Compound & System & Method & Remark & Zinc 2p core-level binding energy minus its mean value in the film without defects [eV] \\
\hline
amorphous InGaZnO4 of low density (5.24 g/cm³) & Zn atom (with a share of the trapped electrons; neighbours O at 1.90, 1.98 and 2.20 Å; nearest metal Ga at 2.51 Å; 1.75 Å from the defect) at an O vacancy (charge 0; the missing O was bonded to 1 Ga and 3 Zn; nearest metals Ga at 1.6 Å, Zn at 1.7 Å, Zn at 2.5 Å, Zn at 2.6 Å and Zn at 3.7 Å) & LAK ΔSCF on r2SCAN geometries & not checked against measurements; a learned potential made the glass & -0.19 \\